[r2SCAN+rVV10] 16-formula-unit rock-salt MgO supercell with 2 Ge_Mg and 2 V_Mg, minimum-energy configuration among those examined, no residual stress, sp. gr. P4mm (remark: not checked against measurements): Ge effective coordination number = 5.6, largest Ge displacement magnitude u_max from ideal positions = 0.03 Å, largest O displacement magnitude u_max from ideal positions = 0.24 Å